First-principles data

According to DD-PBE0 on HSE06 geometries, the Mg_Ga–Mg_Ga center in wurtzite GaN (P63mc) (charge -1, spin 1/2, about Cs symmetry, nucleus: Ga with 4 N at 1.91 to 1.96 Å, 3.7 Å from the atom with the most spin, mean of 2 alike) has a quadrupole coupling eQVzz/h of ⁶⁹Ga of -11.5 MHz and a net spin on the atom (in its Voronoi cell) of -0.001 electrons.